DFT results

Compound & Symmetry & System & Method & Remark & Result \\
\hline
Ba3Ge2B6O16 & No. 2 & B_Ge + Ge_B antisite pair, charge: 0 & r²SCAN & - & antisite pair formation energy (nearby sites) 0.94 eV \\
LiSrSeCl & No. 166 & - & r²SCAN+rVV10 & - & monolayer thickness excluding van der Waals radii 9.97 Å; relaxation strain of the exfoliated layer -1.6 %; interlayer distance in the bulk crystal 12.08 Å; shortest interlayer contact distance d_min 3.48 Å \\
Cu2InAlTe4 & I-42m & Ni on Cu's site, in the growth that favours it most & r²SCAN+rVV10 with HSE06 band edges & further charges may be stable & defect formation energy at the valence band maximum (q = +2) 1.22 eV; defect formation energy at the valence band maximum (q = +1) 0.29 eV; defect formation energy at the valence band maximum (q = 0) 0.70 eV; defect formation energy at the valence band maximum (q = -1) 1.80 eV \\
MnSn4Te5 & I4 & (100) surface, ending in Te over Sn, from the bulk band edges & r²SCAN+rVV10 & - & IP 4.2 eV \\